IGZO (P2/m), point defect V_In, Ga and Zn ordered in rows, charge -1, spin 1, on the In site with 6 O at a mean 2.19 Å, about C2h symmetry, nucleus: In with 6 O at 2.12 to 2.28 Å, 3.98 Å from the atom with the most spin, mean of 2 alike / r²SCAN on HSE06 geometries (remark: this charge is never the stable one) / ¹¹⁵In nuclear quadrupole coupling constant -129 MHz / integrated spin magnetization in the atom's Voronoi volume -0.001 electrons
bixbyite In2O3 (Ia-3), N on O's site next to N on O's site, charge +3, spin 1/2, about C1 symmetry, nucleus: In with 5 O at 2.09 to 2.18 Å, 3.58 Å from the atom with the most spin / PBEsol on HSE06 geometries / ¹¹⁵In nuclear quadrupole coupling constant 302 MHz / integrated spin magnetization in the atom's Voronoi volume 0.006 electrons